Computed values

According to rVV10, Ir₄Pt₂Al₃Co₃ [#139] (remark: doubtful: it includes the strain energy of another functional's geometry) has an energy of mixing from Ir2PtAl3 and Ir2PtCo3 in the P4/mmm structure of 30.32 meV/atom. According to PBEsol, Ir2PtAl2Co [I4/mmm] has an energy of mixing from Ir2PtAl3 and Ir2PtCo3 in the P4/mmm structure of 51.44 meV/atom, a Poisson's ratio (Hill average) of 0.324, a longitudinal speed of sound in a polycrystal of 5.047 km/s, a transverse speed of sound in a polycrystal of 2.576 km/s and an elastic Debye temperature of 361.9 K.